DFT results

When Si (C2/m) is calculated with r²SCAN, the lowest optical phonon at the zone centre (negative if imaginary) is 99.46 cm⁻¹, the mean lattice thermal conductivity at 300 K is 64.26 W/(m K) and the mean lattice thermal conductivity at 300 K with a single isotope of each element is 66.92 W/(m K). Measurements on Si (diamond, Fd-3m) find a thermal conductivity of 1.48 W/(cm K) (300 K).

When tetragonal CuPtHf$_4$ (P4/mmm, no. 123) is calculated with HSE, the lowest optical phonon at the zone centre (negative if imaginary) is 56.63 cm⁻¹.

We ran MACE-MPA-0 (machine-learned potential) on Sc2ZrZn (P4mm) and found that its lowest optical phonon at the zone centre (negative if imaginary) is 112.3 cm⁻¹.

When tetragonal Al$_6$PtNiRh$_4$ (I4/mmm, no. 139) is calculated with HSE, the lowest optical phonon at the zone centre (negative if imaginary) is 85.27 cm⁻¹.

When LiScI4 (P2/m) is calculated with HSE06+D3, the lowest optical phonon at the zone centre (negative if imaginary) is 47.32 cm⁻¹.

When Na3Ag2AuF6 (C2/m) (+1.6% biaxial strain in the (001) plane) is calculated with r²SCAN, the lowest optical phonon at the zone centre (negative if imaginary) is 34.17 cm⁻¹, the mean electronic relative permittivity is 3.137 and the long-wavelength refractive index (mean over directions) is 1.771.

We ran SOGGA on rhombohedral GeSb$_3$ (R-3m, no. 166) (remark: doubtful: it relaxed to a cell whose proportions differ from the given one's by over 8%) and found that its lowest optical phonon at the zone centre (negative if imaginary) is 21.95 cm⁻¹.

We ran DFT-LDA on InGa2AlAs4 (Pmm2) (+2.4% biaxial strain in the (100) plane) and found that its lowest optical phonon at the zone centre (negative if imaginary) is 53.16 cm⁻¹.

When M'-type gadolinium orthotantalate (-2% isotropic strain within the (001) plane) is calculated with GGA-PBEsol, the lowest optical phonon at the zone centre (negative if imaginary) is 109.9 cm⁻¹.

We ran GGA-PBEsol on hexagonal PdTiSi (P-62m, no. 189) and found that its lowest optical phonon at the zone centre (negative if imaginary) is 106.1 cm⁻¹.

We ran SevenNet-0+D3(BJ) (machine-learned potential) on rhombohedral AgCaSeI (R-3m, no. 166) and found that its lowest optical phonon at the zone centre (negative if imaginary) is 29.29 cm⁻¹.

We ran GGA-PBEsol on In3Ga5P2As6 (R3m) (+1.6% biaxial strain in the (0001) plane, other dimensions held) and found that its lowest optical phonon at the zone centre (negative if imaginary) is 26.39 cm⁻¹.